DFT results

| crystal | space group | case | theory | remark | result |
|---|---|---|---|---|---|
| γ-TeO2 | P212121 | +1% biaxial strain in the (100) plane | PBE | - | orientationally averaged effective hole mass (harmonic average) 3.889 m₀; ΔE vs. the undeformed cell 0.156 meV/atom; ⟨σ∥⟩ (tension positive) 0.425 GPa |
| NaOTl | P6_3mc | -0.5% isotropic strain within the (0001) plane | r2SCAN | - | orientationally averaged effective hole mass (harmonic average) 1.645 m₀; ΔE vs. the undeformed cell 0.393 meV/atom; ⟨σ∥⟩ (tension positive) -0.510 GPa |
| Cs2Se2Te | Cmc2_1 | +1.6% strain applied along the [010] axis | LDA | - | orientationally averaged effective hole mass (harmonic average) 1.231 m₀ |
| Ga3O6Sb | R3 | - | PBEsol | - | orientationally averaged effective hole mass (harmonic average) 1.739 m₀ |
| AlB3N4 | Imm2 | under an applied pressure of 1.5 GPa | GFN1-xTB (tight binding) | doubtful | orientationally averaged effective hole mass (harmonic average) 1.343 m₀ |
| CdPbTe2 | P3m1 | under an applied pressure of 1.5 GPa | mBJ | - | orientationally averaged effective hole mass (harmonic average) 0.443 m₀ |
| monoclinic Li2O4S | - | -2.25% strain along the [010] axis, no transverse cell relaxation | r2SCAN+D3(BJ) | doubtful | orientationally averaged effective hole mass (harmonic average) 6.097 m₀ |
| BrMgNZn | R3m | under an applied pressure of 0.5 GPa | RPBE+D3 | doubtful | orientationally averaged effective hole mass (harmonic average) 0.633 m₀ |